Task: estimate the GGA-PBEsol result for Bi substituting for Ge in Ti4Co7Ge6 in Im-3m (1 in 12).
Answer: D(E) averaged from about 0.4 eV below to about 0.4 eV above EF 0.812 states/eV per atom